First-principles data

## hexagonal La2Al2I (space group P6_3/mmc, hexagonal), neutral missing I atom, 30-atom cell, from the pure elements
GGA-PBE results
remark: doubtful: it includes the strain energy of another functional's geometry
ΔE_f: 3.8 eV